Computed values

crystal  system  method  bond length from Ga to the ligand's ring N [Å]  shortest bond length from Ga to water [Å]  longest bond length from Ga to water [Å]
[Ga(C$_{6}$H$_{5}$N$_{3}$)(H$_{2}$O)$_{5}$]³⁺(aq)  octahedral, singlet, ligand bound by 1 ring N, protonated at ring N; ligand, in any protonation state: benzotriazole  B3LYP-D4/C-PCM with no outer waters  2.011  2.007  2.022